Simulation summary

According to r2SCAN meta-GGA, a (110) slab of BaSnO3 (barium tin oxide) (space group Pm-3m, cubic) (cubic perovskite structure, 17.5 Å slab, with a stepped cut in a cell of 5.84 × 8.27 Å, for the outermost O atom) (remark: may depend on the slab's thickness) has a q_Bader of -1.27 e and a closest O-Sn contact of 1.942 Å.
At the r2SCAN meta-GGA level, the (101) surface of VAl3 (space group I4/mmm) (D022 structure, 17.0 Å slab, with a stepped cut in a cell of 4.89 × 7.21 Å at 74°, for the Al atom 0.69 Å below the outermost atom) (remark: r2SCAN probably overstates the clean faces' magnetism) shows a q_Bader of 0.02 e, a minimum Al-Al distance of 2.679 Å and a site-resolved magnetic moment of 0.06 μ_B.
According to r2SCAN meta-GGA, a (111) slab of PbS (lead sulfide) (space group Fm-3m, cubic) (17.3 Å thick slab, stepped cut, 8.45 × 8.45 Å surface cell, γ = 60°, topmost Pb atom on one of the two faces) (remark: may depend on the slab's thickness) has a q_Bader of 0.94 e and a closest Pb-S contact of 2.701 Å.
According to r2SCAN meta-GGA, a (210) slab of LiF (lithium fluoride) (space group Fm-3m, cubic) (16.1 Å slab with mixed Li–F outer layers top and bottom, cut between planes 0.89 Å apart, 3.99 × 8.92 Å reconstructed mesh, the F atom 0.87 Å deeper than the outermost atom) has a q_Bader of -0.91 e and a closest F-Li contact of 1.874 Å.
According to r2SCAN meta-GGA, a (001) slab of BaTiO3 (barium titanium oxide) (space group P4mm, tetragonal) (tetragonal perovskite structure, 16.5 Å slab, with a stepped cut in a cell of 7.94 × 7.94 Å, on one of the slab's two faces, for the O atom 1.52 Å below the outermost atom) (remark: in r2SCAN the structure is unstable, or nearly so, even before it's strained; may depend on the slab's thickness) has a q_Bader of -1.32 e and a closest O-Ti contact of 1.926 Å.
According to r2SCAN meta-GGA, a (211) slab of SrO (strontium oxide) (space group Fm-3m, cubic) (uppermost Sr in a slab model cut with steps, 15.8 Å thick, lateral cell dimensions 7.30 by 8.94 Å) (remark: may depend on the slab's thickness) has a q_Bader of 1.47 e and a closest Sr-O contact of 2.256 Å.
According to r2SCAN meta-GGA, the (0001) surface of ZnO (space group P63mc) (wurtzite structure, 20.9 Å slab, with a stepped cut in a cell of 6.48 × 6.48 Å at 60°, on one of the slab's two faces, for the Zn atom 1.24 Å below the outermost atom) (remark: may depend on the slab's thickness) has a q_Bader of 1.31 e and a closest Zn-O contact of 2.022 Å.
According to r2SCAN meta-GGA, a (100) slab of Cu3Sn intermetallic (space group Pmmn, orthorhombic) (D0a structure, axes b < c < a, 16.4 Å slab, with a stepped cut in a cell of 4.28 × 9.56 Å, for the Sn atom 0.74 Å below the outermost atom) has a q_Bader of 0.22 e and a closest Sn-Cu contact of 2.566 Å.